Simulation summary

r2SCAN+rVV10 run on a free-standing (001) film of 6 cation layers cut from tetragonal (P42/nmc) HfO2, indexed on a 3.6 × 3.6 × 5.2 Å cell, at +3% biaxial strain, bare (remark: not checked against measurements; it may have no barrier to the lower form; only metastable) finished: average bond length in cation layer 1 from the surface (averaged over both surfaces) = 2.039 angstrom, average bond length in cation layer 2 from the surface (averaged over both surfaces) = 2.103 angstrom, average bond length in cation layer 3 from the surface (averaged over both surfaces) = 2.128 angstrom